Calculated properties

Task: estimate the DFT (PBEsol) result for RhPdAs (P4/nmm).
Answer: formation enthalpy -0.46 eV atom⁻¹

Task: estimate the PET-OMAD-S (machine-learned potential) result for Nb2Ru3Sn2 (R3m).
Answer: formation enthalpy -0.29 eV atom⁻¹